At the DFT-r2SCAN level, trigonal Cd7MgSSe7 in P3m1 shows a hole mass (harmonic mean over directions) of 0.374 m_e.